DFT results

| formula | symmetry | case | functional | remark | result |
|---|---|---|---|---|---|
| La2Pd5Pt3Al6 | Pm | - | mBEEF | - | DOS near E_F (about ±0.4 eV) 0.438 states/eV per atom |
| PdRhScMg | #216 | (110) slab, slab thickness = 8.9 Å | optB86b-vdW | doubtful: it includes the strain energy of another functional's geometry | surface formation energy 1.60 J/m^2 |
| SrGeN2 | #122 | neutral Ge vacancy, cell size N_atoms = 32 | HSE06 | doubtful | calculated widest gap in the density of states around E_F 1.459 eV |
| Mo5V6Ti | #65 | (010) slab, slab thickness = 19.4 Å | r2SCAN | - | DOS near E_F (about ±0.2 eV) 1.049 states/eV per atom |
| MgPt5Al2 | I4/mmm | - | r2SCAN | - | lattice parameter along the a axis 4.031 Å; unit-cell parameter c 14.60 Å; density ρ 14.76 g/cm3; ⟨d_NN⟩ 2.643 Å; shortest interatomic distance 2.574 Å |
| CuSr2 | #140 | (101) slab, slab thickness = 7.7 Å | HSEsol | - | calculated E_g 0.00 eV |
| L21 Fe2MnGe | - | - | LDA | - | DOS near E_F (about ±0.2 eV) 1.038 states/eV per atom; Fermi-surface average of v_F 1.352 10⁵ m/s; DOS spin polarization near E_F 94.22 %; maximum local spin moment 2.405 μB |
| Zn3MgSi2O8 | #44 | Li-on-Mg substitution, 1 out of 4 | HSE06 | - | calculated widest gap in the density of states around E_F 3.909 eV; calculated E_LUMO − E_HOMO 0.109 eV; total spin magnetic moment of the cell 1 μB; maximum local spin moment 0.134 μB |